Computed values

carbon (C) [#227], substitutional H impurity, 1E20 defects/cm3 of charge +1, H relaxes away from the ideal site, phonon scattering by carriers not included by PBEsol (partly with r²SCAN force constants) + T-matrix and Boltzmann transport (remark: the same calculation in r2SCAN missed its lab check on dopants that give free carriers; from a small supercell, whose images affect the defect strongly) → LTC at 300 K with the defect modelled solely by its mass difference ΔM 1650 W/(m K), lattice thermal conductivity κ_L at 300 K including only the force-constant perturbation of the defect 621 W/(m K)
rutile germanium dioxide, P incorporated on the Ge sublattice, +1 charge state, 1 × 10²⁰ defects per cm³, excluding scattering by free carriers, isotropic average by PBEsol (partly with r²SCAN force constants) + T-matrix and Boltzmann transport (remark: the same calculation in r2SCAN missed its lab check on dopants that give free carriers; the defect's scattering is probably a little low) → lattice thermal conductivity κ_L at 300 K including only the force-constant perturbation of the defect 40.5 W/(m K)